We ran rMS-RPBEl on the Zr_Ta⁰ defect in Ir6TaZr (space group P4/mmm) (32-site supercell) and found that its density of states within about 0.4 eV of the Fermi energy is 0.602 states/eV per atom. When the Pb_In defect in AuIn (space group P63/mmc) (1 out of 16) is calculated with optB88-vdW (remark: doubtful: it includes the strain energy of another functional's geometry), the substitution energy is 0.37 eV. We ran r²SCAN on AlPd2(001) (space group Pnma) (15.6 Å thin film) and found that its density of states within about 0.2 eV of the Fermi energy is 0.384 states/eV per atom. We ran r²SCAN+SOC on Ag2Cu3(101) (space group I4/mmm) (8.2 Å thin film) and found that its density of states within about 0.2 eV of the Fermi energy is 0.338 states/eV per atom. When BaO3(010) (space group Aea2) (3.6 Å thin film) is calculated with r²SCAN+D3(BJ), the surface formation energy is 0.54 J/m^2. When HfNbTa (space group P3m1) is calculated with PET-OMAD-S (machine-learned potential), the bulk modulus is 133 GPa. When MoNb(311) (space group Fd-3m) (7.7 Å thin film) is calculated with HISS, the density of states within about 0.2 eV of the Fermi energy is 0.754 states/eV per atom. When CuNiYZn(11-20) (space group R3m) (4.1 Å thin film) is calculated with PET-OMat-S (machine-learned potential), the surface formation energy is 1.27 J/m^2. When CoRuScZr (space group F-43m) is calculated with PET-OMat-S (machine-learned potential) (remark: without LO-TO splitting), the maximum zone-center phonon frequency (no LO-TO splitting) is 250 cm^-1. We ran r²SCAN+D3(BJ)+SOC on CaPPt(11-20) (space group P-6m2) (4.0 Å thin film) and found that its E_vac − EF is 3.97 eV. We ran HSE06 on the Co_Ni defect in In5Ni2Zr (space group C2/m) (1 out of 8) and found that its substitution energy is 1.38 eV. When KLuO2(11-20) (space group R-3m) (5.0 Å thin film) is calculated with HSE06, the valence band maximum below the vacuum level is 4.19 eV. When a neutral Ni vacancy (site 2 of 3) in Ni5Si (space group Cmmm) (36-atom cell) is calculated with r²SCAN, the density of states within about 0.4 eV of the Fermi energy is 0.813 states/eV per atom, the spin polarization near the Fermi level is -42.44 % and the maximum spin magnetic moment on a single atom is 0.506 Bohr magnetons. When Ga3Mg4SnSr4 (space group Pm) is calculated with HSE06 (remark: doubtful: it includes the strain energy of another functional's geometry), the formation energy is -0.40 eV per atom. When OsGe (space group P213) is calculated with GGA-PBEsol, the mean atomic volume is 14.6 Å^3/atom. We ran AM05 on Bi substituting for Cd in K2CaCdSb2 (space group P-4m2) (1 in 4) (remark: doubtful: it includes the strain energy of another functional's geometry) and found that its substitution energy is 1.10 eV. We ran GGA-PBEsol on the Br_O defect in CN2OSn2 (space group Pccn) (1 out of 8) and found that its substitution energy is 3.54 eV. We ran HSE06 on ordered MgSe0.5Te0.5(11-20) (space group R3m) (19.7 Å thin film) and found that its average nearest-neighbour interatomic distance is 2.609 Å, its vertical distance between the film's topmost and bottommost nuclei is 18.33 Å and its minimum nearest-neighbour distance is 2.490 Å. We ran TASK on CrN3Sr2(001) (space group P-1) (12.1 Å thin film) and found that its electron affinity χ is 1.34 eV. We ran TM on Ni4Sb2Y (space group P42/mnm) and found that its density of states within about 0.4 eV of the Fermi energy is 0.801 states/eV per atom. When a neutral N vacancy (site 4 of 6) in ZrTi4NbN6 (space group P3m1) (48-atom cell, from the pure elements) is calculated with HSE06 (remark: doubtful: it includes the strain energy of another functional's geometry), the formation energy is 2.47 eV. We ran HSE06 on the V_La⁰ defect in FeLaSi3 (space group I4mm) (25-site supercell) (remark: doubtful: the average over energy may be far from the value at the Fermi level itself, and can even change the other way) and found that its density of states within about 0.4 eV of the Fermi energy is 0.375 states/eV per atom. When Cl substituting for C in Al4CO4 (space group Cmc21) (1 in 4) is calculated with TM (remark: doubtful: it includes the strain energy of another functional's geometry), the substitution energy is 2.77 eV. When HKS(110) (space group Pmc21) (4.1 Å thin film) is calculated with GGA-PBEsol, the electron affinity χ is 1.29 eV.